DFT results

crystal  symmetry  system  functional  remark  ¹⁷O principal hyperfine coupling constant (smallest in magnitude) [MHz]  ¹⁷O HFC principal value Aii (second largest in magnitude) [MHz]  ¹⁷O HFC principal value Aii (greatest in magnitude) [MHz]  core-polarisation term of the isotropic ¹⁷O HFCC [MHz]
sapphire (alumina)  -  (Si_Al + Si_Al) complex, charge +1, spin 1/2, about C1 symmetry, nucleus: O with 1 Si at 1.70 Å and 2 Al at 1.85 to 1.96 Å, 2.45 Å from the atom with the most spin  HSE06  this charge is never the stable one  -102  -102  -132  6.13
monoclinic hafnium oxide  -  (Ca_Hf + N_O) complex, charge 0, spin 1/2, on the O site with 3 Hf at a mean 2.08 Å, about C1 symmetry, nucleus: O with 3 Hf at 2.02 to 2.12 Å, 2.61 Å from the atom with the most spin  HSE06  -  -1.56  -1.80  -9.78  1.83
beta-Ga2O3  C2/m  C on O's site next to Cl on O's site, charge 0, spin 1/2, on the O site with 3 Ga at a mean 1.91 Å and the O site with 4 Ga at a mean 2.01 Å, about Cs symmetry, nucleus: O with 3 Ga at 1.83 to 1.96 Å, 2.98 Å from the atom with the most spin, mean of 2 alike  HSE06  this charge is never the stable one  -17.8  -18.1  -37.0  4.76
monoclinic ZrO2  P21/c  Pt on Zr's site, charge -3, spin 1/2, about C1 symmetry, nucleus: O with 3 Zr at 2.03 to 2.25 Å, 5.02 Å from the atom with the most spin  HSE06  this charge is never the stable one  -1.29  -1.33  -4.02  0.64
α-quartz SiO2  P3221  Ge on Si's site next to interstitial K, charge 0, spin 1/2, about C1 symmetry, nucleus: O with 1 Si at 1.59 Å and 1 Ge at 1.84 Å, 1.84 Å from the atom with the most spin  HSE06  this charge is never the stable one  -107  -107  -190  21.2
MgO  Fm-3m  Co on Mg's site, charge -1, spin 1, about Oh symmetry, nucleus: O with 5 Mg at 2.01 to 2.08 Å and 1 Co at 2.21 Å, 2.21 Å from the atom with the most spin, mean of 6 alike  HSE06  -  -12.6  -12.6  -20.2  0.96
HfZrO4  Pc  Ga on Hf's site next to Ta on Hf's site, polar orthorhombic phase, Hf and Zr in alternate (001) planes, charge +1, spin 1/2, about C1 symmetry, nucleus: O with 2 Zr at 2.04 to 2.15 Å and 1 Hf at 2.14 Å, 2.83 Å from the atom with the most spin  HSE06  a lower, rearranged state exists  -0.45  -0.54  -9.06  2.15
hexagonal lanthanum oxide  P-3m1  Ge_La defect, charge -2, spin 1/2, about C1 symmetry, nucleus: O with 5 La at 2.39 to 2.81 Å, 3.43 Å from the atom with the most spin  HSE06  this charge is never the stable one  -7.14  -7.24  -14.2  1.86
cubic yttrium oxide  -  (Ca_Y + N_O) complex, charge +1, spin 1/2, on the Y site with 6 O at a mean 2.28 Å, about C1 symmetry, nucleus: O with 4 Y at 2.27 to 2.33 Å, 2.89 Å from the atom with the most spin  HSE06  -  -1.00  -1.03  -10.8  2.54
rutile germanium dioxide  P42/mnm  Co_Ge defect, charge -2, spin 3/2, about D2h symmetry, nucleus: O with 3 Ge at 1.86 to 1.90 Å, 4.38 Å from the atom with the most spin, mean of 2 alike  HSE06  -  -2.52  -2.61  -3.29  0.02
anatase titanium dioxide  I41/amd  (Y_Ti + Y_Ti) complex, charge -1, spin 1/2, about C1 symmetry, nucleus: O with 3 Ti at 1.91 to 2.01 Å, 2.59 Å from the atom with the most spin  HSE06  -  -5.17  -5.26  -30.7  7.04
rutile SnO2  P42/mnm  Rh on Sn's site, charge +1, spin 1, about D2h symmetry, nucleus: O with 1 Rh at 1.96 Å and 2 Sn at 2.10 to 2.13 Å, 1.96 Å from the atom with the most spin, mean of 4 alike  HSE06  -  4.14  5.83  -28.8  8.52